DFT results

PdNi5 in P2/m, (001) surface plane, 18.3 Å thick layer; DFT (PBEsol); electron work function 5.19 eV
NbW in Cmmm, (010) surface plane, 6.7 Å thick layer; DFT (PBE) (remark: doubtful: it includes the strain energy of another functional's geometry); γ_surf 2.69 J m⁻²